First-principles data

When an O atom (of a hydroxyl; neighbours Zn at 2.07 Å (which has 4 O), In at 2.12 Å (5 O); H at 0.981 Å; 0.98 Å from the defect) at interstitial H (charge +1; as a hydroxyl; nearest metals Zn at 2.4 Å, In at 2.7 Å, In at 2.7 Å, In at 2.7 Å and Ga at 3.4 Å) in amorphous In-Ga-Zn-O (In:Ga:Zn = 3:1:2) is calculated with r²SCAN ΔSCF (remark: a learned potential made the glass; without the cell's charged background, about 0.2 eV higher per unit of positive charge), the core-level O 1s binding-energy shift (relative to its element's mean in the defect-free film) is 1.28 eV.